At the PBEsol level, CdZn₅SiO₈ [Immm] shows a threshold energy for strong absorption (10 per micrometer) of 3.246 eV, a spectral reflectance at 589 nm of 15.91 %, a RI at 589 nm of 2.327, an optical constant k at λ = 589 nm of 0.029, a RI at 193 nm of 2.064 and an optical constant k at λ = 193 nm of 0.662.
According to PBEsol0, Zn₂Cd₂SeTe₃ [P4̄m2] has a threshold energy for strong absorption (10 per micrometer) of 3.280 eV, a spectral reflectance at 589 nm of 21.93 %, a RI at 589 nm of 2.761, an optical constant k at λ = 589 nm of 0.002, a RI at 193 nm of 2.096 and an optical constant k at λ = 193 nm of 2.352.
At the HSE06 level, SnSeO₅ [C2/c] (at 1.5 GPa) shows a threshold energy for strong absorption (10 per micrometer) of 5.268 eV, a spectral reflectance at 589 nm of 8.316 %, a RI at 589 nm of 1.810, an optical constant k at λ = 589 nm of 0.000, a RI at 193 nm of 1.984 and an optical constant k at λ = 193 nm of 0.433.
According to PBEsol0, GeCl₃ [R3̄] (at 3 GPa) has a threshold energy for strong absorption (10 per micrometer) of 5.713 eV and an optical constant k at λ = 589 nm of 0.000.
According to r²SCAN+rVV10, lead metastannate [R3̄c] has a threshold energy for strong absorption (10 per micrometer) of 3.679 eV, a spectral reflectance at 589 nm of 17.83 %, a RI at 589 nm of 2.462, an optical constant k at λ = 589 nm of 0.000, a RI at 193 nm of 2.464 and an optical constant k at λ = 193 nm of 1.594.
At the r²SCANh level, modified spinel magnesium orthosilicate (at 5 GPa) shows a threshold energy for strong absorption (10 per micrometer) of 8.183 eV, a spectral reflectance at 589 nm of 5.827 %, a RI at 589 nm of 1.636, an optical constant k at λ = 589 nm of 0.000, a RI at 193 nm of 1.789 and an optical constant k at λ = 193 nm of 0.000. As measured, Mg2SiO4 (beta, Imma) at ambient pressure has a refractive index of 1.702 (mean index of birefringent phase).
At the r²SCAN+D3(BJ) level, ScHSSe [Cmc2₁] (+3% isotropic strain within the (010) plane) shows a threshold energy for strong absorption (10 per micrometer) of 2.550 eV, a spectral reflectance at 589 nm of 23.23 %, a RI at 589 nm of 2.854, a RI at 193 nm of 1.708 and an optical constant k at λ = 193 nm of 1.038.
According to PBEsol, CuLi₂SbS₄ [Pc] has a threshold energy for strong absorption (10 per micrometer) of 1.486 eV, a spectral reflectance at 589 nm of 18.42 %, a RI at 589 nm of 2.276, an optical constant k at λ = 589 nm of 0.655, a RI at 193 nm of 1.980 and an optical constant k at λ = 193 nm of 1.787.